{"formula": "Sn₂Se₃ (0001) surface", "sg": "R3̄c", "case": "9.7 Å thin film", "xc": "TM", "remark": "doubtful: the cell isn't fully relaxed", "average DOS within approximately ±0.2 eV of the Fermi level [states/eV per atom]": 0.586}
{"formula": "Ba₆ScPbO₂", "sg": "Fm3̄m", "xc": "N12", "isotropic shear modulus μ (Hill approximation) [GPa]": 17.19, "polycrystalline Young's modulus (Hill) [GPa]": 43.36, "maximum phonon frequency at Γ (simulation cell) [1/cm]": 242.2, "enthalpy of mixing ΔH_mix from the Pm3̄m end members Ba₃ScO and Ba₃PbO [meV atom⁻¹]": 43.16, "Hill-averaged Poisson ratio": 0.261, "longitudinal wave velocity of the polycrystalline aggregate [km s⁻¹]": 3.091}
{"formula": "Pd5PtB4", "sg": "C2", "xc": "GGA-PBEsol", "average DOS within approximately ±0.4 eV of the Fermi level [states/eV per atom]": 0.156, "isotropic shear modulus μ (Hill approximation) [GPa]": 64.74, "polycrystalline Young's modulus (Hill) [GPa]": 175.3, "maximum phonon frequency at Γ (simulation cell) [1/cm]": 616.6, "enthalpy of mixing ΔH_mix from the R3̄c end members Pt₃B₂ and Pd₃B₂ [meV atom⁻¹]": -8.444, "Hill-averaged Poisson ratio": 0.354}
{"formula": "Ge₃Si₂C", "sg": "I4̄m2", "case": "neutral Ge vacancy defect (next to 4 Si), 54-atom host supercell, chemical potentials taken from the elemental phases", "xc": "SevenNet-l3i5 (machine-learned potential)", "remark": "doubtful: it relaxed to a cell whose proportions differ from the given one's by over 8%", "formation energy [eV]": 0.35}
{"formula": "Ta₂Mo₃S₅Se₅", "sg": "Cm", "case": "isolated sheet, 2 monolayers", "xc": "HSE06+D3(BJ)", "computed bandgap [eV]": 0.00}
{"formula": "Zr2TiN", "sg": "Immm", "xc": "BEEF-vdW", "average DOS within approximately ±0.2 eV of the Fermi level [states/eV per atom]": 0.798, "mean Fermi velocity ⟨v_F⟩ [10⁵ m/s]": 2.790}
{"formula": "HfZr₃N₂", "sg": "Cmmm", "case": "Nb-on-Hf substitution, substituted fraction x = 1/4", "xc": "HSE", "substitutional energy [eV]": 0.50}
{"formula": "MgCdHg₂Te₄", "sg": "P4̄2m", "case": "Ga-on-Cd substitution, substituted fraction x = 1/4", "xc": "PET-OMat-S (machine-learned potential)", "substitutional energy [eV]": 0.40}
{"formula": "Ti₆In₂N", "sg": "P4/mmm", "xc": "GGA-PBEsol", "average DOS within approximately ±0.4 eV of the Fermi level [states/eV per atom]": 1.149}
{"formula": "Ba2GeAs2", "sg": "P21/c", "case": "S substituting for As (site 2 of 2), 1 in 16", "xc": "HSE", "remark": "doubtful: a missing or small moment may come from starting with too little spin, or none", "computed max. energy gap near E_F [eV]": 0.796, "computed HOMO-LUMO gap [eV]": 0.000}
{"formula": "PdPtOCl₂", "sg": "C2/c", "xc": "HSE", "directionally averaged hole effective mass (harmonic mean) [m_0]": 1.677, "enthalpy of mixing ΔH_mix from the I41/amd end members Pd₂OCl₂ and Pt₂OCl₂ [meV atom⁻¹]": -1.215}
{"formula": "hexagonal Fe₃Ge (101̄1) surface", "case": "6.0 Å thin film", "xc": "r²SCAN", "net magnetization [Bohr magnetons per atom]": 2.10}
{"formula": "Ti₂Rh", "sg": "I4/mmm", "case": "Nb-on-Ti substitution, doped with 10% niobium", "xc": "r²SCAN", "average DOS within approximately ±0.4 eV of the Fermi level [states/eV per atom]": 0.564}
{"formula": "Mg3Rh3In", "sg": "R-3m", "case": "Co substituting for Rh, 16.7% Co", "xc": "SCAN+rVV10", "average DOS within approximately ±0.4 eV of the Fermi level [states/eV per atom]": 0.455}
{"formula": "SrRhBi (010) surface", "sg": "P2₁/m", "case": "4.5 Å thin film", "xc": "r²SCAN", "mean NN distance [Å]": 2.671, "geometric slab thickness excluding atomic radii [Å]": 2.785, "min. internuclear distance [Å]": 2.598}
{"formula": "Sr₂GeO₄ (010) surface", "sg": "Fddd", "case": "13.0 Å thin film", "xc": "r²SCAN", "surface energy [J/m²]": 1.07}